Calculations on tetragonal BeAg₂TiSe₄ (I4̄2m, #121) with DFT (PBEsol) yield a bulk modulus K of 65 GPa.

Calculations on tetragonal CaLa<sub>2</sub>Hg<sub>3</sub> (P4/mmm) with SevenNet-0 (machine-learned potential) yield a bulk modulus K of 43 GPa.